Computed values

DFT (PBEsol) gives neutral antisite Pt on the In sublattice in AlInPt [I-4m2] (24-atom simulation cell, +3.6% equibiaxial strain parallel to (001)) a mean radial shift ⟨Δr⟩ of the defect's first neighbours (negative if inward) of -0.065 Å and a maximum atomic displacement in the host lattice of 0.139 Å.
r2SCAN meta-GGA predicts that Cd3Nb2Sb2P2 [Cmm2] (remark: doubtful: the cell and its end members may not have kept one structure) has an excess enthalpy over a mechanical mixture of P-43m Nb2Cd3P4 and P-43m Nb2Cd3Sb4 of -22.45 meV/atom.
PBE+D3(BJ) gives a sheet of 3R-MoS2 [R3m] (1 layer) a cleavage energy Ecl of 0.53 J/m2.
MACE-MPA-0 (machine-learned potential) predicts that Al2In2HgCdO8 [Pm] has a bulk modulus of 140 GPa.
optB88-vdW gives Ti2CN (1 0 0) [Pmmn] (film thickness 7.5 Å) (remark: doubtful: it includes the strain energy of another functional's geometry) a surface formation energy of 3.48 J/m2.
r2SCAN meta-GGA predicts that GeC5 (11-20) [P3m1] (film thickness 5.5 Å) has a surface formation energy of -1.24 J/m2.
r2SCAN meta-GGA predicts that a (110) film of TiAl (about 8 Å thick ({100} on the underlying cubic axes), with Pt for the outermost Al) (remark: doubtful) has an electron work function of 3.92 eV.
LAK gives NiPd2PtSi4 [Pm] an electronic density of states near the Fermi level (within about 0.4 eV) of 0.247 states/eV per atom.
SevenNet-0 (machine-learned potential) gives CuSrBaO3 (0 1 0) [Imm2] (film thickness 4.0 Å) a surface formation energy of 0.56 J/m2.
DFT (PBE) gives Bi2In2Ni3 (1 1 0) [C2/m] (film thickness 7.9 Å) a nearest-neighbor distance averaged over all atoms of 2.597 Å, a film thickness measured between the outermost atomic centers of 6.734 Å and a minimum distance between any two atoms of 2.570 Å.
DFT (PBE) predicts that In3GaAl2N6 [P3m1] has a computed largest energy gap near the Fermi level of 0.355 eV and a computed E_gap (HOMO-LUMO) of 0.355 eV.
rVV10 gives a sheet of HfTiGe2Te8 [Cm] (2 layers) a cleavage energy Ecl of 0.48 J/m2.
DFT (PBEsol) gives Zn-site Au in ZnK4As2 [R-3m] (1 out of 4) a cell length a of 5.654 Å, a c-axis length of 26.96 Å, an average nearest-neighbor distance at the 2-coordinate dopant site of 2.432 Å and a relative change in mean atomic volume of 0.104 %.
DFT (PBE) gives Si2CGe (11-20) [P3m1] (film thickness 5.3 Å) an electron work function of 5.11 eV.
PET-OMat-S (machine-learned potential) gives LaRe2SiC [Cmcm] an average volume per atom of 16.6 Å³/atom.
r2SCAN meta-GGA predicts that Y4SbAsS3 [P-6m2] (remark: doubtful: differences from other cells or methods may come from unequal k-meshes, smearings or other settings) has an elastic stiffness constant C44 of 35.34 GPa, a Poisson's ratio (Hill) of 0.274, a longitudinal wave velocity of the polycrystalline aggregate of 5.019 km/s, a vt (polycrystal) of 2.801 km/s and a θD^el of 312.3 K.
DFT (PBE) predicts that Al3CuHf2 [R-3m] has an electronic density of states near the Fermi level (within about 0.4 eV) of 0.681 states/eV per atom.
DFT (PBE) predicts that FeLiP (1 0 0) [P4/nmm] (film thickness 7.3 Å) (remark: doubtful) has an electronic density of states near the Fermi level (within about 0.2 eV) of 0.804 states/eV per atom.
DFT-LDA predicts that InGaSeTe [P3m1] (remark: without LO-TO splitting) has a maximum zone-center phonon frequency (no LO-TO splitting) of 259 cm-1.
DFT (PBE) gives NbTiGe4 [Amm2] a formation enthalpy of -0.30 eV per atom.
As measured, bulk GeO2 (hexagonal, quartz type, P3121) has a band gap of 6.6 eV. HSE06@PBE gives the (0001) surface of α-quartz GeO2 [P3221] (9.5 Å film) a computed VBM–CBM gap of 5.41 eV.
DFT (PBE) predicts that the (100) surface of B19 MoIr [Pmma] (8.9 Å film) has a surface formation energy of 2.49 J/m2.
DFT (PBE) predicts that Pt-site Ga (next to 6 Cu and 6 Pt) in Cu3Pt2Ir [P3m1] (25% Ga doping) has an electronic density of states near the Fermi level (within about 0.4 eV) of 0.762 states/eV per atom and a spin polarization near the Fermi level of -1.97 %.
DFT (PBE) gives GeSi4C [Cm] a cell length a of 12.12 Å, a unit-cell parameter b of 3.597 Å, a c-axis length of 5.174 Å, a mass density of 3.199 g/cm^3, a nearest-neighbor distance averaged over all atoms of 2.097 Å and a lattice parameter β (conventional cell) of 115.0 °.